First-principles data

AuMg₄Sr (space group Pmma, No. 51) was studied in r2SCAN, where its field gradient Vzz (Au) equals 4.92 ×10²¹ V/m² and its field gradient's asymmetry (Au) equals 0.94.

Within r2SCAN+rVV10, AuGeTe (space group P2₁/c, No. 14) is found to have a field gradient Vzz (Au) of 21.3 ×10²¹ V/m², a field gradient's asymmetry (Au) of 0.24, a quadrupole coupling size (Au) of 282 MHz and a highest NQR line (Au) of 143 MHz.